{"compound": "Co2AuCuSn4", "space_group": "No. 164", "method": "SG4", "electronic density of states near the Fermi level (within about 0.2 eV) [states/eV per atom]": 0.602}
{"compound": "Sc2IrAgAl4", "space_group": "No. 38", "method": "LDA", "electronic density of states near the Fermi level (within about 0.2 eV) [states/eV per atom]": 0.456}
{"compound": "In3As2Sb", "space_group": "No. 164", "system": "-2.4% uniaxial strain parallel to [0001]", "method": "r2SCAN+D3(BJ)", "electronic density of states near the Fermi level (within about 0.2 eV) [states/eV per atom]": 0.447}
{"compound": "TaFe4Cd", "space_group": "F-43m", "method": "AM05", "electronic density of states near the Fermi level (within about 0.2 eV) [states/eV per atom]": 0.704, "degree of spin polarisation around E_F [%]": 15.66, "largest atomic spin magnetic moment [μ_B]": 1.816}